First-principles data

formula  space group  functional  remark  result  expt.
Ba5Ru2O9(O2)  C2/c  r2SCAN  -  maximum local magnetic moment 1.42 Bohr magnetons; magnetization 0.00 T; E(lowest non-FM order) − E(FM) -36 meV per magnetic atom  -
Au2BaGeSe4  #23  r²SCAN+rVV10  -  cell volume per atom 28 Å³ per atom  -
Ba2MgSn6 (20-21)  #164  r2SCAN  on (20−21), N next to Ba, H to Ba and Sn  activation barrier E_a for NH3(ads) dissociation calculated with the r2SCAN functional 1.53 eV; r²SCAN barrier height E_b for dissociative chemisorption of gaseous NH3 0.84 eV; DFT-r2SCAN energy of side-by-side NH3 dissociation products 0.18 eV; r2SCAN saddle-point energy for NH3 dissociation 0.838 eV  -
Ba15CuHf16O48  #107  PBEsol  -  shear modulus 99 GPa; E-modulus 248 GPa  -
In2Mg3Sr  #191  r²SCAN+rVV10  -  weighted surface energy of the Wulff shape 0.758 J/m^2; dominant facet family's share of the equilibrium crystal shape (ECS) area 44 %; flatness of the crystal's equilibrium form 1; elongation ratio of the Wulff shape 1.09; degree of sphericity of the equilibrium crystal habit 0.96; formation energy of a 5 nm nanoparticle -0.090 eV per atom  -
Mg4Hg3SnSi8P16  I-4  r²SCANh  -  heat of formation -0.3 eV per atom  -
cubic copper diselenide (100)  -  r2SCAN  -  r2SCAN energy change on adsorption of H2O without dissociation -0.33 eV  -
wakefieldite (yttrium orthovanadate)  -  HSE06  -  calculated electronic band gap 4.5 eV  band gap = 3.8 eV